When the gas-phase dissociative ionization e⁻ + InCl2(hfac) → InCl(hfac) + Cl⁺ + 2 e⁻ (hfac: hexafluoroacetylacetonato) is calculated with B2GP-PLYP-D3(BJ)//ωB97X-D3(BJ) (remark: not checked against measurements), the thermochemical threshold energy at 0 K is 16.70 eV.
When a Zn atom (neighbours O at 1.96, 2.04, 2.08, 2.22 and 2.26 Å; nearest metal In at 2.99 Å; 1.74 Å from the defect) at an O vacancy (charge +2; the missing O was bonded to 2 In and 1 Zn; nearest metals Zn at 1.7 Å, In at 2.5 Å, In at 2.6 Å, In at 3.4 Å and In at 3.5 Å) in amorphous indium gallium zinc oxide with an atomic ratio of In:Ga:Zn = 10:1:1 is calculated with HSE06 on r2SCAN geometries (remark: such values missed their lab check; a learned potential made the glass), the quadrupole coupling C_Q of ⁶⁷Zn is 22.2 MHz and the field-gradient asymmetry η is 0.77.
When gaseous Ge(OH)(dmamp) (name: (1-dimethylamino-2-methyl-2-propoxo)(hydroxo)germanium) is calculated with G0W0@ωB97X-D3(BJ)//ωB97X-D3(BJ) (remark: not checked against measurements), the binding energy of occupied level 26 (counted from the highest, with levels of like energy grouped) is 29.3 eV and the binding energy of occupied level 27 (counted from the highest, with levels of like energy grouped) is 30.1 eV.
We ran DD-PBE0 on HSE06 geometries on interstitial N next to interstitial N in 2H-aluminum nitride (charge -1, spin 1/2, about C1 symmetry, nucleus: Al with 5 N at 1.93 to 2.04 Å, 2.04 Å from the atom with the most spin) (remark: the isotropic part lacks core polarization) and found that its isotropic ²⁷Al hyperfine coupling a is -7.77 MHz and its axial ²⁷Al hyperfine coupling b (A∥ = a + 2b) is 3.80 MHz.
We ran LAK on r2SCAN geometries on an O atom (bonded to 1 Ga and 3 Zn; 3.16 Å from the defect) at an O vacancy holding two H (charge 0; as two H on metals; the missing O was bonded to 2 Ga and 1 Zn; nearest metals Ga at 2.0 Å, Zn at 2.0 Å, Ga at 2.3 Å, Ga at 3.2 Å and Ga at 3.2 Å) in amorphous GaZnO_x (Ga/Zn = 2/1) (remark: such values missed their lab check; a learned potential made the glass) and found that its quadrupole coupling C_Q of ¹⁷O is 2.51 MHz.
When Sn diffusion via vacancies in orthorhombic titanium disilicide (space group Cmcm) (on the Si site, paired with a V_Si, axes a < c < b) is calculated with optB86b-vdW on r2SCAN geometries (remark: not checked against measurements; activation energies built on it missed their lab check), the migration barrier (along [100]) is 0.79 eV, the upper bound on the migration barrier (within the (010) plane) is 0.80 eV, the upper bound on the migration barrier (in all three dimensions) is 2.31 eV and the top of the highest hop in which the guest moves (above the lowest guest-vacancy pair) is 0.32 eV.
When the etch step CH3F(g) → CH3 (on 3 Re) + F (on 3 Re) (CH3F breaking its C-F bond) on clean Re(0001) (1.05 nm² slab cell) is calculated with RPBE//r2SCAN+rVV10 (remark: not checked against measurements), the adsorption energy before reaction (negative if bound) is 0.18 eV and the reaction energy (from the separated reactants to the product) is -0.78 eV.
When SiHCl2 on Ni-terminated δ-Ni2Si(100) (b < a < c setting) with 5.7 CO nm⁻² preadsorbed (slab cell with a surface area of 1.05 nm²) is calculated with optB88-vdW//rev-vdW-DF2 (remark: the same calculation in rev-vdW-DF2 missed its lab check on clean surfaces; the layer rearranges into a higher form than its reference, and a lower one may exist), the formation energy (against HCl(g), SiH4(g) and H2(g)) is -2.84 eV and the change in adsorption energy from the clean surface (positive if weaker) is 0.40 eV.
When the decomposition of surface-bound HCOOH to surface-bound CHOH and O on Ir(211) with 1.8 coadsorbed CH2CHCH2 per nm² (slab cell with a surface area of 1.09 nm²) is calculated with r2SCAN+rVV10//rev-vdW-DF2 (remark: not checked against measurements), the reaction energy (each species adsorbed separately) is -0.50 eV.
When the etch step (*Ge)GeH2F + H2O(g) → *GeH + GeH2F(OH)(g) (H2O breaking the last Ge-Ge back bond) on Ge(111), with one H on each top Ge atom (1.25 nm² cell) is calculated with HSE06-D3(BJ)//r2SCAN+rVV10 with a CCSD(T) cluster correction (remark: r2SCAN+rVV10 missed its lab check on barriers), the activation barrier (from the adsorbed state) is 1.75 eV, the transition-state energy (relative to the separated reactants) is 1.48 eV, the reverse barrier (from the adsorbed products) is 1.40 eV and the overall barrier (largest rise from any state to a later one, desorption included) is 1.75 eV.
We ran ωB97M-V/SMD//B3LYP-D4 on the aqueous cleavage of the Ge-Ge bond of Ge(GeH3)(OH)2-GeH3 (a cluster model of germanium) by HF (4 further explicit waters, etchant at 1 mol/L, associative path) (remark: this method missed its lab check; in ωB97M-V/SMD it lies below a neighboring minimum, so is no barrier from that side) and found that its Gibbs energy of the first transition state relative to the separated reactants (Ge-F forms and 2 H transfers, 25 °C) is 50.7 kJ/mol and its Gibbs energy of the third transition state relative to the separated reactants (H transfer, 25 °C) is 118.1 kJ/mol.
When Ca diffusing interstitially in orthorhombic disilicon dinitride oxide (space group Cmc2_1) (path: the lowest for long-range travel along one line, charge +2) is calculated with DFT (r2SCAN) (remark: not checked against measurements), the migration barrier at a hydrostatic volume change of -1.5% is 1.054 eV, the migration barrier at a hydrostatic volume change of +1.5% is 0.985 eV, the migration barrier at -2% biaxial strain in the (001) plane is 1.076 eV, the migration barrier at +2% biaxial strain in the (001) plane is 0.949 eV, the migration barrier at -1% strain under uniaxial stress along [100] is 0.998 eV and the migration barrier at +1% strain under uniaxial stress along [100] is 1.048 eV.